Compound	Symmetry	System	Method	Remark	Result
A15 InNb3	-	titanium at the niobium position, 1 of 24 replaced	r²SCAN	-	cell length a 5.305 angstrom; average bond length at the dopant site (14 nearest neighbors) 3.087 angstrom; change in average atomic volume -0.080 %
Hf2Si (hafnium silicide)	-	slab model of the (100) surface, thickness ≈ 10 Å, Nb substituted for the outermost Hf	vdW-DF3-opt2	-	work function 3.9 eV
trigonal Sn2Hf3S3Se7	P3m1, No. 156	chlorine at the sulfur position (site 2 of 3), 1 of 9 replaced	BEEF-vdW	doubtful	net spin magnetisation per cell 0.486 μ_B; highest spin magnetic moment among all atomic sites 0.100 μ_B
TaCo4Al5	P4/mmm	-	PET-OMat-S (machine-learned potential)	without LO-TO splitting	top zone-centre optical mode 391 cm-1